{"compound": "SiGe2N4", "space_group": "I-42d", "system": "Ga_{Ge}, substitution level 1/8", "method": "SevenNet-l3i5+D3(BJ) (machine-learned potential)", "substitution energy [eV]": 0.4}
{"compound": "Cd6SSe5", "space_group": "Cm", "system": "Te substituting for Se (site 4 of 5), 1 in 15", "method": "PET-OMAD-S (machine-learned potential)", "substitution energy [eV]": 0.5}
{"compound": "Ni2PtCoFe4", "space_group": "P4/mmm", "system": "B_{Ni} (next to 8 Fe and 4 Pt), substitution level 1/8", "method": "DFT-PBEsol", "substitution energy [eV]": 1.0}
{"compound": "Sn2Au7Cs4", "space_group": "R-3m", "system": "Ag_{Au} (6-fold site), substitution level 1/14", "method": "DFT-PBEsol", "substitution energy [eV]": 0.4}
{"compound": "chalcopyrite copper indium diselenide", "system": "Cd_{In}, substitution level 1/8", "method": "DFT-PBE", "substitution energy [eV]": 0.2}
{"compound": "VWS3Se", "space_group": "P3m1", "system": "Bi_{V}, substitution level 1/4", "method": "DFT (LDA)", "remark": "doubtful: it includes the strain energy of another functional's geometry", "substitution energy [eV]": 5.3}
{"compound": "Ge3Si4", "space_group": "Imm2", "system": "P_{Si} (site 6 of 8), substitution level 1/16", "method": "DFT-PBEsol", "substitution energy [eV]": 0.2}
{"compound": "Mg2GeSiN4", "space_group": "Pc", "system": "O substituting for N (site 3 of 4), 1 in 16", "method": "DFT-PBE", "substitution energy [eV]": -1.0}